HISS run on V_O near the a-Al₂O₃/a-In₃GaZn₂O₈ interface, at a depth of 5.2 Å in amorphous Al₂O₃ from interface 1, 4-fold coordinated by Al (remark: one site in one model; shallow levels aren't counted; a nearby site is lower; a lower state of another sort isn't counted; a lower structure may be missing) finished: stable charge q between the valence and conduction band edges of a-In₃GaZn₂O₈ = 2 e
DFT-r2SCAN run on substitutional W on an In site with added H near the amorphous HfO₂/amorphous In₃GaZn₂O₈ interface, a-In₃GaZn₂O₈ side of interface 1, d = 1.3 Å (remark: one site in one model; shallow levels aren't counted; includes a wider rearrangement of the stack; its depth differs with its charge) finished: stable charge q between the valence and conduction band edges of a-In₃GaZn₂O₈ = 4 e